DFT results

Calculations on ZnO (P63mc) (wurtzite structure, in biaxial tension in (0001), equal strains in the plane, free along its normal) with r2SCAN yield a mean in-plane true stress σ_∥ (biaxial ε = 0.8%) of 1.83 GPa, a mean in-plane true stress σ_∥ (biaxial ε = 2%) of 4.23 GPa, a mean in-plane true stress σ_∥ (biaxial ε = 4%) of 7.86 GPa, a mean in-plane true stress σ_∥ (biaxial ε = 5%) of 9.33 GPa, a mean in-plane true stress σ_∥ (biaxial ε = 5.5%) of 9.83 GPa and a mean in-plane true stress σ_∥ (biaxial ε = 6%) of 10.2 GPa.
Calculations on BAs (F-43m) (in biaxial tension in (100), equal strains in the plane, free along its normal) with r2SCAN yield a mean in-plane true stress σ_∥ (biaxial ε = 12%) of 24.3 GPa, a mean in-plane true stress σ_∥ (biaxial ε = 14%) of 26.1 GPa, a mean in-plane true stress σ_∥ (biaxial ε = 16%) of 27.6 GPa, a mean in-plane true stress σ_∥ (biaxial ε = 18%) of 28.7 GPa, a mean in-plane true stress σ_∥ (biaxial ε = 20%) of 29.4 GPa and a mean in-plane true stress σ_∥ (biaxial ε = 22%) of 29.9 GPa.
With PBEsol, we obtain for carborundum (#216) (stretched equally in all directions within (100), thickness unconstrained) a mean in-plane true stress σ_∥ (biaxial ε = 12%) of 35.7 GPa, a mean in-plane true stress σ_∥ (biaxial ε = 14%) of 39.5 GPa, a mean in-plane true stress σ_∥ (biaxial ε = 16%) of 42.7 GPa, a mean in-plane true stress σ_∥ (biaxial ε = 18%) of 45.2 GPa, a mean in-plane true stress σ_∥ (biaxial ε = 20%) of 47.0 GPa and a mean in-plane true stress σ_∥ (biaxial ε = 22%) of 48.5 GPa.